Computed values

Compound; Space group; Case; Functional; Remark; Result
orthorhombic platinum silicide; Pnma; O_i defect; PBEsol + defect scattering theory; "not checked against measurements; the crystal distorts easily, so it may depend on the cell; may depend on the cell's size; another form has nearly the same energy"; "average residual resistivity per at.% over crystal directions, dilute limit 40.2 μΩ cm per at.%; dilute-limit defect resistivity per at.% for current along a 30.2 μΩ cm per at.%; specific residual resistivity along the b axis (dilute limit) 37.6 μΩ cm per at.%; dilute-limit defect resistivity per at.% for current along c 52.9 μΩ cm per at.%"
cubic intermetallic PdAl; P213; O at a vacancy of Pd near Pd on Al's site; RPBE + defect scattering theory; "not checked against measurements; another form has nearly the same energy"; residual resistivity increase per at.% of defects, dilute limit 65.0 μΩ cm per at.%